At the rev-vdW-DF2 level, the reaction CH2OH* → CH2* + OH* on Si-terminated Mo5Si3(110) (remark: this method missed its lab check) shows an activation energy (E_a) relative to the adsorbed reactant state of 0.44 eV.

According to r²SCAN+rVV10, a single Ag adatom on Cu(111) (remark: this method missed its lab check on metal adatoms) has an E_b of the adatom relative to the free atom (negative = bound) of -2.726 eV.